First-principles data

Task: estimate the DFT (LDA) result for tetragonal CuAl₂AsTe₂ (I4̄m2, No. 119).
Answer: lowest zone-centre optic mode frequency (negative when imaginary) 54.81 cm^-1

Q: What does DFT (LDA) give for cubic MgAu₄Sn (F4̄3m, No. 216)?
A: The lowest zone-centre optic mode frequency (negative when imaginary) is -66.15 cm^-1.

Q: What does PET-MAD-S 1.6 (machine-learned potential) give for Cu2PbS2Se (Imm2)?
A: The lowest zone-centre optic mode frequency (negative when imaginary) is 47.69 cm^-1.

Task: estimate the rigid-ion Morse (force field) result for A-gadolinium oxide (-3.6% biaxial strain in the (10-10) plane).
Answer: lowest zone-centre optic mode frequency (negative when imaginary) 86.96 cm^-1

Q: What does rVV10 give for monoclinic ordered Hf₀.₅Zr₀.₅SSe (Cm, No. 8) (+1% uniaxial strain along [010])?
A: The lowest zone-centre optic mode frequency (negative when imaginary) is 56.71 cm^-1.

Q: What does DFT (r2SCAN) give for In4SbPBi2 (I-4)?
A: The lowest zone-centre optic mode frequency (negative when imaginary) is 32.86 cm^-1.

Q: What does vdW-DF3-opt2 give for cubic TiNbVW (F4̄3m, No. 216) (-0.75% biaxial strain in the (001) plane)?
A: The lowest zone-centre optic mode frequency (negative when imaginary) is 161.7 cm^-1.

Task: estimate the DFT (r2SCAN) result for tetragonal VGe₂ (vanadium digermanide) (I4/mmm, No. 139) (+3.6% shear strain between [001] and [110]).
Answer: lowest zone-centre optic mode frequency (negative when imaginary) 166.0 cm^-1

Q: What does SevenNet-l3i5 (machine-learned potential) give for trigonal Zr₄V₂C₃ (P31m, No. 157)?
A: The lowest zone-centre optic mode frequency (negative when imaginary) is 148.0 cm^-1.

Task: estimate the PET-OMat-S (machine-learned potential) result for hexagonal Mg₂IrAl₃ (P6₃/mmc, No. 194).
Answer: lowest zone-centre optic mode frequency (negative when imaginary) 58.21 cm^-1

Task: estimate the PET-OMAD-S (machine-learned potential) result for tetragonal YScIn₂N₄ (P4/mmm, No. 123) (+3.6% biaxial strain in the (001) plane).
Answer: lowest zone-centre optic mode frequency (negative when imaginary) -180.9 cm^-1

Q: What does DFT (PBEsol) give for hexagonal Hf₄AsGaN₂ (P6̄m2, No. 187)?
A: The lowest zone-centre optic mode frequency (negative when imaginary) is 69.67 cm^-1, the ρab (phonon-limited, 300 K) is 33.68 μΩ cm, the ρc (phonon-limited, 300 K) is 66.50 μΩ cm, the λ is 0.458 and the electron mean free path λ (300 K) is 5.581 nm.

Q: What does PET-OMat-S (machine-learned potential) give for trigonal ordered Rb₀.₅Na₀.₅ZnP (P3̄m1, No. 164)?
A: The lowest zone-centre optic mode frequency (negative when imaginary) is 57.89 cm^-1, the κl,avg (300 K) is 2.734 W/(m K), the phonon thermal conductivity perpendicular to the c-axis at 300 K is 3.699 W/(m K), the lattice thermal conductivity κL along c at 300 K is 0.802 W/(m K) and the average κL at 300 K (isotopically pure) is 2.786 W/(m K).

Task: estimate the GFN1-xTB (tight binding) result for Cu7Si (Fm-3m).
Answer: lowest zone-centre optic mode frequency (negative when imaginary) 42.65 cm^-1

Q: What does DFT (PBEsol) give for tetragonal Zr₂Pt₂AlSb (I4̄2d, No. 122)?
A: The lowest zone-centre optic mode frequency (negative when imaginary) is 97.45 cm^-1.

Q: What does DFT (PBEsol) give for TaCoRh (C2/m)?
A: The lowest zone-centre optic mode frequency (negative when imaginary) is 106.9 cm^-1.

Task: estimate the hybrid DFT (HSE06) result for orthorhombic LaCu (Cmcm, No. 63).
Answer: lowest zone-centre optic mode frequency (negative when imaginary) 71.06 cm^-1

Q: What does DFT (r2SCAN) give for tetragonal CaLa₂Ga₃ (P4/mmm, No. 123)?
A: The lowest zone-centre optic mode frequency (negative when imaginary) is 58.05 cm^-1.

Task: estimate the hybrid DFT (HSE06) result for LaAlSe2 (P21) (on the lattice of LaGaSe2).
Answer: lowest zone-centre optic mode frequency (negative when imaginary) 69.27 cm^-1

Task: estimate the DFT (r2SCAN) result for Rb2KTlI4 (P2/m).
Answer: lowest zone-centre optic mode frequency (negative when imaginary) 23.42 cm^-1

Q: What does DFT (r2SCAN) give for Ca10CuAg (I4/mmm) (-2.4% biaxial strain in the (110) plane)?
A: The lowest zone-centre optic mode frequency (negative when imaginary) is 48.04 cm^-1.

Q: What does DFT (PBEsol) give for tetragonal K₂CdSnS₄ (I4̄, No. 82) (at 2 GPa)?
A: The lowest zone-centre optic mode frequency (negative when imaginary) is 55.61 cm^-1, the orientationally averaged electronic relative permittivity εr,∞ is 4.953, the mean long-wavelength refractive index is 2.226 and the birefringence n∥ − n⊥ relative to the optic axis is -0.130.

Q: What does DFT (PBEsol) give for TaIrCu4 (F-43m)?
A: The lowest zone-centre optic mode frequency (negative when imaginary) is 96.55 cm^-1.

Q: What does DFT (PBEsol) give for WC-type tantalum nitride (+1.5% biaxial strain in the (10-10) plane)?
A: The lowest zone-centre optic mode frequency (negative when imaginary) is 497.9 cm^-1.